DFT results

Calculations on the Ca₂Pd₃Ge (0001) surface (R-3m, rhombohedral) (terminated by Ca over 3 Pd) with r2SCAN yield a WF of 2.10 eV.

Calculations on the BaPd₂P₄ (101) surface (I4/mmm, tetragonal) (terminated by a half layer of Ba over Pd) with r2SCAN yield a WF of 2.72 eV.

With r2SCAN, we obtain for the (001) surface of Sr2Rh4Sn3Sb (P-4m2) (ending in Sr over Sn) a WF of 2.12 eV.

Calculations on the Gd₂Au₅Al₁₀Si₂ (001) surface (I4/mmm, tetragonal) (terminated by Gd over Si) with r2SCAN yield a WF of 2.76 eV.

With r²SCAN+rVV10, we obtain for the (0001) surface of La5Bi3 (P63/mcm) (ending in La3Bi3 over 2 La) a WF of 3.30 eV.

Calculations on the La₂Ni₄SnSb₃ (001) surface (P-4m2, tetragonal) (terminated by La over Sb) with r2SCAN yield a WF of 2.16 eV.

With r2SCAN, we obtain for the LaGa₂Al₂ (101) surface (I4/mmm, tetragonal) (terminated by La over Al) a WF of 2.29 eV.

With r2SCAN, we obtain for the half-Heusler TiIrSb (100) surface (terminated by Ir over TiSb) a WF of 4.18 eV.

Calculations on the TiTaGe₂Sb₂ (100) surface (P4mm, tetragonal) (terminated by a half layer of TiGeSb over TaGeSb) with r2SCAN yield a WF of 4.45 eV.

With r2SCAN, we obtain for the (103) facet of niobium nitride (NbN) (I4₁md, tetragonal) (terminated by Nb over NbN) a WF of 4.45 eV. When NbN (phase not stated) is measured, the work function is 3.92 eV.

Calculations on the V₅Al₂C₃ (10-11) surface (R-3m, rhombohedral) (terminated by Al over V, V, C, C and V) with r2SCAN yield a WF of 4.30 eV.

With r²SCAN+rVV10, we obtain for the SrPtSb (10-10) surface (P-6m2, hexagonal) (terminated by a half layer of Sr over Pt) a WF of 2.08 eV.